First-principles data

Cd4Cu2OS5 in C2/m, external pressure of 7.5 GPa | PBEsol+DMFT | largest lasting magnetic moment of any d shell in the paramagnetic regime: 0.024 μ_B | maximum equal-time d-shell moment: 0.544 μ_B | mass enhancement factor: 1.024
Nb2CrB6 in P6/mmm, on the lattice of V2CrB6 | PBEsol+DMFT | largest lasting magnetic moment of any d shell in the paramagnetic regime: 0.717 μ_B | maximum equal-time d-shell moment: 1.995 μ_B | mass enhancement factor: 1.690
Cr2CuNi in P4/mmm | PBEsol+DMFT | largest lasting magnetic moment of any d shell in the paramagnetic regime: 0.643 μ_B | maximum equal-time d-shell moment: 2.166 μ_B | mass enhancement factor: 1.617
SnMo2S8 in P-3m1 | PBEsol+DMFT | largest lasting magnetic moment of any d shell in the paramagnetic regime: 0.000 μ_B | maximum equal-time d-shell moment: 1.731 μ_B | mass enhancement factor: 1.009
Mo2WSi3C6 in P3m1 | PBEsol+DMFT | largest lasting magnetic moment of any d shell in the paramagnetic regime: 0.203 μ_B | maximum equal-time d-shell moment: 1.750 μ_B | mass enhancement factor: 1.092
VZn3 in P63/mmc | PBEsol+DMFT | largest lasting magnetic moment of any d shell in the paramagnetic regime: 2.585 μ_B | maximum equal-time d-shell moment: 3.133 μ_B
B3V in R-3m, [1-100] axis strained uniaxially by -1.6% | PBEsol+DMFT | largest lasting magnetic moment of any d shell in the paramagnetic regime: 0.104 μ_B | maximum equal-time d-shell moment: 1.756 μ_B | mass enhancement factor: 1.166
CoPtRu2Al4 in P4mm | PBEsol+DMFT | largest lasting magnetic moment of any d shell in the paramagnetic regime: 0.213 μ_B | maximum equal-time d-shell moment: 1.365 μ_B | mass enhancement factor: 1.266